DFT results

At the r2SCAN+rVV10 level, ZrTi5N6 (C2/m) shows a density of states within about 0.4 eV of the Fermi level of 0.395 states/eV per atom.
At the PBE level, Ca1 Hf1 P4 Pd4 (C2/m, monoclinic) (uniaxially strained by +2% along [010]) shows a longest distance from Pd to its first shell of neighbours of 3.046 Å and a mean transverse strain of -0.891 %.
According to PBE+U, NaCoSi2O6 (C2/c) has an energy of formation of -2.58 eV per atom.
According to PBE, In1 N3 Sc1 Y1 (Cmcm, orthorhombic) has a density of 6.095 g/cm³, a mean distance to the nearest neighbour of 2.267 Å, a lattice constant a of 4.754 Å, a lattice constant b of 14.08 Å and a lattice constant c of 4.732 Å.